Crystal	System	Method	Remark	Result
HfO2/SiO2 on Si(110)	Si dangling bond (backed by three Si, a centre of the Pb family) near the interface, 0.6 Å into the Si from interface 4, the lower (110) face of Si against SiO2, total charge 0, reaction: Si• + H2 → Si-H + H	r2SCAN+rVV10	one path at one site in one model; the same calculation in HSE06 missed its lab check	reaction energy for infinitely separated reactants and products 1.22 eV
amorphous In-Ga-Zn oxide (In:Ga:Zn = 3:2:1)	O atom (bonded to 1 In and 3 Ga; 2.42 Å from the defect) at interstitial H (charge -1; as H on metal; nearest metals In at 1.8 Å, Ga at 2.0 Å, Zn at 2.0 Å, Ga at 2.8 Å and Ga at 3.1 Å)	HSE06 on r2SCAN geometries	such values missed their lab check; a learned potential made the glass; usually not the lowest form at this charge	NQCC C_Q for ¹⁷O 5.06 MHz